{"compound": "orthorhombic La2HfO5", "space_group": "Pnma", "method": "hybrid DFT (HSE06)", "calculated energy band gap [eV]": 5.57}
{"compound": "rhombohedral Lu2AgAsTe2", "space_group": "R-3m", "method": "r²SCAN+rVV10", "net magnetization [μB per atom]": 0.00}
{"compound": "tetragonal NaZn9Ga2", "space_group": "I41/amd", "method": "linear response in r²SCAN", "electron-phonon coupling constant λ": 0.50}
{"compound": "AlAsO4", "space_group": "Cmmm", "system": "temperature: 300", "method": "DFT (r2SCAN)", "r2SCAN BTE lattice thermal conductivity along c at 300 K [W m⁻¹ K⁻¹]": 69.15}
{"compound": "tetragonal MgMn4S5", "space_group": "I4/mmm", "method": "r²SCAN, quasi-harmonic to first order", "r²SCAN orientation-averaged coefficient of linear thermal expansion at 300 K [ppm/°C]": 15.5, "average linear thermal expansion coefficient from 300 to 1000 K calculated with r2SCAN [ppm/°C]": 16.3, "r2SCAN Grüneisen parameter γ at 300 K": 1.71, "thermal pressure coefficient αK_T at 300 K calculated with r²SCAN [MPa/K]": 3.77}
{"compound": "trigonal Mo8Ir", "space_group": "P-31m", "system": "no spin", "method": "DFT (r2SCAN)", "mean atomic volume [Å³ per atom]": 15.5}
{"compound": "trigonal La2YPo3", "space_group": "P-3m1", "method": "DFT (r2SCAN)", "width of the spectral range with hyperbolic behavior [eV]": 0.00, "chroma C*": 18, "CIELAB lightness": 48, "CIELAB red–green component": 18, "b* value": -3, "lowest principal plasma energy [eV]": 4.29}
{"compound": "tetragonal Be3Hf2O7", "space_group": "P-421m", "method": "DFT (r2SCAN)", "bulk modulus B [GPa]": 207}
{"compound": "orthorhombic CaB2O4", "space_group": "Pbcn", "method": "PBE0", "E_form [eV atom⁻¹]": -2.81, "experiment": "formation enthalpy = -2030.9 kJ/mol (single crystal, 298 K)"}
{"compound": "rhombohedral Li2Sn2Te3", "space_group": "R-3m", "system": "carriers: holes, per-atom: 0.1", "method": "DFT (r2SCAN)", "r2SCAN superconducting transition temperature at a doping of 0.1 holes per atom [K]": 6.9, "r2SCAN-based critical temperature for superconductivity in anisotropic theory under p-type doping of 0.1 holes per atom [K]": 7.4, "r2SCAN λ_ep at a hole doping of 0.1 h⁺/atom": 1.14, "ω_log (r2SCAN, 0.1 holes/atom) [meV]": 7.0}
{"compound": "hexagonal HfS2", "space_group": "P63/mmc", "method": "hybrid DFT (HSE06)", "calculated energy band gap [eV]": 1.03, "experiment": "HfS2 (hexagonal): band gap = 2.0 eV (indirect)"}
{"compound": "orthorhombic ScOsSi3", "space_group": "Cmmm", "method": "revTPSS", "mean atomic volume [Å³ per atom]": 16.6}
{"compound": "tetragonal MgTlSb", "space_group": "P4/nmm", "method": "r²SCAN+rVV10", "crystal density [g/cm³]": 6.68, "decomposition energy (negative if stable) [meV atom⁻¹]": 16, "cohesive energy (E_coh) [eV atom⁻¹]": 2.61}
{"compound": "rhombohedral MgTe", "space_group": "R3m", "method": "r²SCAN with the gap of HSE06, with independent particles", "film extinction coefficient at 193 nm": 2.09, "Re(ñ) of the film at 193 nm": 2.20}
{"compound": "rhombohedral SnGe4Te5", "space_group": "R3m", "method": "hybrid DFT (HSE06)", "calculated minimum direct band gap [eV]": 0.80}
{"compound": "cubic ScVPt6", "space_group": "Fm-3m", "method": "DFT (r2SCAN)", "mean atomic volume [Å³ per atom]": 15.2}